[PBEsol] BaSrZr2O6 [Amm2], strained +4.5% in shear between [010] and [001]: theoretical VBM–CBM gap = 3.37 eV
[HSE06] Nb2O5 [Pbam], -0.75% (001) biaxial strain: theoretical VBM–CBM gap = 3.87 eV [observed: unstrained Nb2O5 (orthorhombic, Pbam): band gap = 3.5 eV]